## CFN [Imm2]
DFT-LDA results
V/N: 14 Å3/atom

## trigonal NiPtO4 [P-3m1]
rVV10 results
theoretical minimum vertical band gap: 0.523 eV

## monoclinic Ag6Cu [C2/m]
r2SCAN meta-GGA results
shortest Cu–neighbor distance in the first coordination shell: 2.747 angstrom
distance from copper to the furthest atom in its first coordination sphere: 2.935 angstrom

## rhombohedral Ni3AgCu2Al2 [R3m]
r2SCAN meta-GGA results
formation enthalpy: -0.2 eV atom⁻¹

## trigonal KGeBiI6 [P312]
HSE06 hybrid DFT results
remark: doubtful
hole conductivity effective mass (directional harmonic mean): 5.660 mₑ

## RbYBiH [R3m]
MS2 results
remark: doubtful
CBM effective mass: 1.64 mₑ

## orthorhombic Mn5CoSi6 [Immm]
r2SCAN meta-GGA results
remark: not the ground state
D(E) averaged from about 0.4 eV below to about 0.4 eV above E_F: 0.403 states/eV per atom
degree of spin polarisation around E_F: -34.66 %
largest on-site spin moment: 2.163 Bohr magnetons

## tetragonal ReFe4Co4Ni [P4mm]
SevenNet-l3i5 (machine-learned potential) results
remark: doubtful: it relaxed to a cell whose proportions differ from the given one's by over 8%
arithmetic mean of the Voigt and Reuss shear moduli: 86.80 GPa
aggregate Young's modulus Y (VRH): 231.8 GPa
elastic constant C11: 385.0 GPa
elastic constant C12: 126.0 GPa
elastic constant C13: 206.6 GPa
elastic constant C33: 265.3 GPa

## 4Hb-TaSe2 [P63/mmc]
HSE06+D3(BJ) results
D(E) averaged from about 0.4 eV below to about 0.4 eV above E_F: 0.433 states/eV per atom

## tetragonal ZnIn2PbAs4 [I-42m]
SG4 results
lowest optical phonon frequency at Γ (imaginary shown as negative): 44.24 cm-1

## tetragonal MgCd7Te8 [I-42m]
r2SCAN0 results
theoretical minimum vertical band gap: 2.546 eV

## β′-TaRu, -0.75% uniaxial strain parallel to [001]
DFT (PBEsol) results
D(E) averaged from about 0.2 eV below to about 0.2 eV above E_F: 0.991 states/eV per atom
mean Fermi speed: 4.887 10⁵ m/s
energy difference ΔE with respect to the unstrained lattice: 0.563 meV/atom
uniaxial stress (tension positive): -1.237 GPa